| formula | space group | method | energy of formation [eV/atom] | observed |
|---|---|---|---|---|
| monoclinic Na2BeB2O5 | C2/c | r²SCAN | -2.6 | - |
| monoclinic AgCoF5 | P2/m | r²SCAN+U | -1.8 | - |
| tetragonal RbTcN2 | I-42d | r²SCAN+rVV10 | -0.3 | - |
| monoclinic Co2TeO6 | P21 | r²SCAN+U+rVV10 | -1.1 | - |
| orthorhombic LiV3Zn2B4 | Pmmm | r²SCAN | -0.5 | - |
| hexagonal CsLuSe2 | P63/mmc | HSEsol | -1.9 | - |
| cubic Cu3I4 | P-43m | r²SCAN+D3 | -0.2 | - |
| MnVO3 | P-1 | r²SCAN | -2.4 | - |
| spinel Co2TiO4 | Fd-3m | r²SCAN+U | -2.1 | formation enthalpy = -1447 kJ/mol (298 K) |
| tetragonal Zr2Al | I4/mmm | r²SCAN | -0.3 | - |
| triclinic SiBPO6 | P1 | r²SCAN | -2.6 | - |
| trigonal NaRa3Os2O9 | P-3m1 | r²SCAN | -2.1 | - |